Simulation summary

| Compound | Symmetry | Functional | KAgC2–RbAgC2 mixing energy (P4/mmm endmembers as reference) [meV/atom] |
|---|---|---|---|
| RbK2Ag3C6 (rubidium potassium silver carbide) | C2/m | AM05 | 2.436 |